## InAlP₂ (space group P-4m2) with 12.5% of the Al atoms replaced by Sn (1.4×10²¹ cm⁻³), long-range-ordered alloy, regularly spaced neutral dopants, constrained to the pristine r2SCAN cell, no SO coupling
TASK on r²SCAN geometries results
remark: not checked against measurements; its carriers are neither clearly free nor bound
energy of the electron valley a fraction 0.21 from Γ toward Z, referenced to the CBM, undoped host: 0.108 eV
Δ energy of the conduction valley 0.21 of the way from Γ to Z above the CBM, doped vs. undoped: -0.048 eV
EC,R − E_CBM (undoped host): 0.102 eV
Δ(ER − E_CBM) of the conduction valley at R on doping: 0.054 eV

## crystalline InAlP₂ (P-4m2) with 3.4×10²⁰ cm⁻³ of Mg impurities at 3.12% Al-site occupancy, long-range-ordered alloy, regularly spaced neutral dopants, constrained to the pristine r2SCAN cell, no SO coupling
TASK on r²SCAN geometries results
remark: not checked against measurements
energy of the electron valley a fraction 0.21 from Γ toward Z, referenced to the CBM, undoped host: 0.109 eV
Δ energy of the conduction valley 0.21 of the way from Γ to Z above the CBM, doped vs. undoped: 0.000 eV
EC,R − E_CBM (undoped host): 0.103 eV
Δ(ER − E_CBM) of the conduction valley at R on doping: -0.008 eV